1. the reaction HI* → H* + I* on Ru(0001) precovered with 1.9 (MeCp) per nm², 1.59 nm² cell: RPBE//rev-vdW-DF2 activation barrier relative to the adsorbed reactant 0.23 eV, reverse Ea relative to isolated adsorbed products 2.47 eV
2. dissociation of adsorbed CH3CH(CH3)NCCH3 into adsorbed CH3CH(CH3)NCCH2 and H on Ni/Si-terminated NiSi(010) (b < a < c setting): optB88-vdW//rev-vdW-DF2 (remark: the same calculation in rev-vdW-DF2 missed its lab check) activation barrier relative to the adsorbed reactant 1.04 eV
3. oxygen transfer to the surface (WOF4* → WF4* + O*) on tetragonal WSi2(112) with Si termination and an initial Si adatom density of 14.5 nm⁻², slab cell with a surface area of 1.24 nm²: r2SCAN+rVV10//rev-vdW-DF2 (remark: the same calculation in rev-vdW-DF2 missed its lab check on clean surfaces' barriers; an adsorbed state may be short-lived; the search may have missed a lower arrangement of the layer; only an estimate, as no saddle converged) activation barrier relative to the adsorbed reactant 0.31 eV
4. reaction Rh(CH2CHCHCH2)(Cp)* → Rh(CH2CHCHCH2)* + (Cp)* on Rh(111) precovered with 10.2 O per nm², slab cell with a surface area of 1.57 nm²: r2SCAN+rVV10//rev-vdW-DF2 (remark: the same calculation in rev-vdW-DF2 missed its lab check on clean surfaces' barriers; an adsorbate's ring lies on the surface, and has nearly left its metal; the saddle has no imaginary mode on a rigid slab; the slab's lower magnetic state isn't used) activation barrier relative to the adsorbed reactant 0.25 eV
5. surface reaction CH3CH2CH2CH3* → CH3CH2CH2CH2* + H* over θ-CuAl2(101) (Al/Cu termination): r2SCAN+rVV10//rev-vdW-DF2 (remark: the same calculation in rev-vdW-DF2 missed its lab check) activation barrier relative to the adsorbed reactant 1.47 eV, Ea,app (from the gas-phase reactant) 1.13 eV
6. the reaction SiF4* → SiF3* + F* on Si-terminated IrSi(011) (axes b < a < c) precovered with 15.3 Si per nm², 1.57 nm² cell: RPBE//rev-vdW-DF2 (remark: the surface itself rearranges; the layer is metastable; DFT didn't follow the whole path; the reactant is unbound in this method, so this means little) activation barrier relative to the adsorbed reactant 1.03 eV
7. elementary step AlH3Cl* → AlH3* + Cl* at the Al/Ru-terminated (110) surface of RuAl: optB88-vdW//rev-vdW-DF2 (remark: the same calculation in rev-vdW-DF2 missed its lab check; the saddle is mainly another motion than the bond's breaking) activation barrier relative to the adsorbed reactant 0.07 eV
8. Ir(acac)(CO)2* → Ir(acac)(CO)* + CO* step on Ir(111) with 5.6 NH per 100 Å² preadsorbed, 1.61 nm² cell, acac: acetylacetonate: rev-vdW-DF2 (remark: this method missed its lab check on clean surfaces' barriers; the layer has a lower arrangement that the search missed; the search may have missed a lower arrangement of the layer) activation barrier relative to the adsorbed reactant 0.77 eV, Ea,app (from the gas-phase reactant) -1.62 eV, transition-state destabilisation relative to the clean surface, both energies referenced to the gas (positive = less stable) 0.95 eV
9. dissociation of adsorbed MoO2Cl2 into MoO2Cl* and Cl* on Si-terminated MoSi2(112) (tetragonal phase) bearing 6.5 CH3 per nm², slab cell with a surface area of 1.24 nm²: RPBE//rev-vdW-DF2 (remark: the surface itself rearranges; the layer rearranges into a higher form than its reference, and a lower one may exist; it may split as it lands; the layer has a lower arrangement that the search missed; may include a further rebuilding of the surface) activation barrier relative to the adsorbed reactant 0.13 eV
10. SiH3CH3* → CH3* + SiH3* on silicon-terminated C54-TiSi2(111) with 3.7 preadsorbed N(CH3)2/nm², slab cell with a surface area of 1.36 nm²: optB88-vdW//rev-vdW-DF2 (remark: the same calculation in rev-vdW-DF2 missed its lab check on clean surfaces' barriers; the layer rearranges into a higher form than its reference, and a lower one may exist) activation barrier relative to the adsorbed reactant 2.03 eV, reverse Ea relative to isolated adsorbed products 1.55 eV, Ea,app (from the gas-phase reactant) 1.63 eV
11. reaction Zr(MeCp)2(CH3)* → Zr(MeCp)2* + CH3* on Al-terminated D023-ZrAl3(110): RPBE//rev-vdW-DF2 activation barrier relative to the adsorbed reactant 0.60 eV
12. reaction SiH2Cl2* → SiHCl2* + H* on Si-terminated MnP-type RhSi(011) (axes b < a < c) precovered with 8.8 Cl per nm², slab cell with a surface area of 1.58 nm²: rev-vdW-DF2 (remark: this method missed its lab check on clean surfaces' barriers) activation barrier relative to the adsorbed reactant 0.80 eV, Ea,app (from the gas-phase reactant) 0.48 eV
13. formation of Cl* and Si* from SiCl* on a CoSi2(110) slab whose termination exposes both Co and Si atoms: r2SCAN+rVV10//rev-vdW-DF2 (remark: the same calculation in rev-vdW-DF2 missed its lab check) activation barrier relative to the adsorbed reactant 1.23 eV
14. the reaction HCHO* → CH2* + O* on Mo(110) precovered with 4.5 N(CH3)2 per nm², 1.12 nm² cell: r2SCAN+rVV10//rev-vdW-DF2 (remark: the same calculation in rev-vdW-DF2 missed its lab check on clean surfaces' barriers; the layer rearranges into a higher form than its reference, and a lower one may exist) activation barrier relative to the adsorbed reactant 0.82 eV, reverse Ea relative to isolated adsorbed products 2.64 eV, transition-state destabilisation relative to the clean surface, both energies referenced to the gas (positive = less stable) 0.90 eV
15. the reaction CO* → C* + O* on Al-terminated NiAl(100): optB88-vdW//rev-vdW-DF2 (remark: the same calculation in rev-vdW-DF2 missed its lab check) activation barrier relative to the adsorbed reactant 0.38 eV, Ea,app (from the gas-phase reactant) -1.46 eV
16. the reaction H2* → 2 H* on Si-terminated NiSi2(111) precovered with 13.0 Ni per nm², 1.15 nm² cell: RPBE//rev-vdW-DF2 activation barrier relative to the adsorbed reactant 0.52 eV, reverse Ea relative to isolated adsorbed products 0.17 eV, Ea,app (from the gas-phase reactant) 0.22 eV
17. reaction HfCp2N* → HfCp2* + N* on Hf/N-terminated HfN(100): r2SCAN+rVV10//rev-vdW-DF2 (remark: the same calculation in rev-vdW-DF2 missed its lab check; an adsorbate's ring lies on the surface, and has nearly left its metal; the barrier may be far too high, as the path may not begin at the reactant's lowest pose) activation barrier relative to the adsorbed reactant 2.85 eV
18. Ta(CH3O)4(NH3)* → Ta(CH3OH)(CH3O)3(NH2)* on the N-terminated ε-TaN(10-11) surface: rev-vdW-DF2 (remark: this method missed its lab check) activation barrier relative to the adsorbed reactant 1.04 eV
19. surface reaction Mo(N(CH3)2)4(NH3)* → Mo(N(CH3)2)4(NH2)* + H* on β-Mo2N(001) with mixed Mo/N termination: r2SCAN+rVV10//rev-vdW-DF2 (remark: the same calculation in rev-vdW-DF2 missed its lab check; may include the slab's own magnetism; the barrier may be far too high, as the path may not begin at the reactant's lowest pose; only an estimate, as no saddle converged) activation barrier relative to the adsorbed reactant 0.45 eV
20. dissociation of HCN* into CH* and N* on the Si-terminated TaSi2(10-12) surface precovered with 7.9 Si atoms/nm², slab cell with a surface area of 1.53 nm²: rev-vdW-DF2 (remark: this method missed its lab check on clean surfaces' barriers) activation barrier relative to the adsorbed reactant 1.11 eV, Ea,app (from the gas-phase reactant) -0.42 eV, transition-state destabilisation relative to the clean surface, both energies referenced to the gas (positive = less stable) 0.79 eV
21. reaction SiClN(C(CH3)(NCH3))(CH3)* → Me-amd* + SiCl* on Sc/Si-terminated ScSi(010) (axes c < a < b), Me-amd: N,N'-dimethylacetamidinate: optB88-vdW//rev-vdW-DF2 (remark: the same calculation in rev-vdW-DF2 missed its lab check; the barrier may be far too high, as the path may not begin at the reactant's lowest pose) activation barrier relative to the adsorbed reactant 0.61 eV
22. reaction Si2Cl6* → SiCl2SiCl3* + Cl* on Si-terminated PtSi(011) (axes b < a < c) precovered with 5.7 Cl per nm², slab cell with a surface area of 1.58 nm²: optB88-vdW//rev-vdW-DF2 (remark: the same calculation in rev-vdW-DF2 missed its lab check on clean surfaces' barriers; the surface itself rearranges; DFT didn't follow the whole path) activation barrier relative to the adsorbed reactant 2.10 eV, Ea,app (from the gas-phase reactant) 1.61 eV
23. surface reaction cyclo[C(CH3)(SiH)CHCHCHCH]* -> cyclo[C(CH3)(Si)CHCHCHCH]* + H* on Si-terminated ZrSi2(021) (cell setting with c < a < b): RPBE//rev-vdW-DF2 (remark: the top lies below the separated reactants or products) activation barrier relative to the adsorbed reactant -0.07 eV
24. dissociation of H from adsorbed SiH2OC(CH3)(CHC(CH3)(O)), leaving SiHOC(CH3)(CHC(CH3)(O))* with H* also adsorbed, at Pt(111): optB88-vdW//rev-vdW-DF2 (remark: the same calculation in rev-vdW-DF2 missed its lab check; the saddle is mainly another motion than the bond's breaking) activation barrier relative to the adsorbed reactant 0.14 eV